Computed values

- AlGa5As6 [No. 156], neutral As-on-Ga antisite defect (AsGa) (site 5 of 5), relative to the pure elements, supercell of 36 atoms: r²SCAN defect formation energy 2.26 eV